DFT results

GGA-PBEsol predicts that OsTlBr$_{6}$ (R$\bar{3}$m, #166) (-1.5% [11$\bar{2}$0] uniaxial strain) has a largest spin moment on one atom of 1.601 μB, an energy relative to the unstrained cell of 0.065 meV/atom and a uniaxial stress, positive in tension of -0.047 GPa. AM05 predicts that Ta4Ir3 (P6/mmm) has a density of states within about 0.2 eV of the Fermi level of 0.721 states/eV per atom. rVV10 gives ZrVS3Se (Pm) (-1.5% uniaxial strain along [010]) a longest distance from V to its first shell of neighbours of 2.523 Å and a mean transverse strain of 0.334 %. HSE predicts that Zn$_{4}$Pd$_{2}$GaAl (P$\bar{6}$m2, #187) has a density of states within about 0.2 eV of the Fermi level of 0.189 states/eV per atom. GGA-PBEsol predicts that Pd$_{6}$SbTe$_{2}$ (I4mm, #107) has a volume of 18.6 Å³/atom. LDA predicts that VTiMoS6 (P3m1) (on the lattice of WTiMoS6) has a net moment of 0.02 μB/atom. HSE predicts that Mg$_{2}$In$_{3}$MnS$_{8}$ (R$\bar{3}$m, #166) (under 0.5 GPa pressure) has a largest spin moment on one atom of 4.183 μB. PBE+U gives BiSbCrO$_{5}$ (P$\bar{1}$, #2) a net moment of 0.38 μB/atom.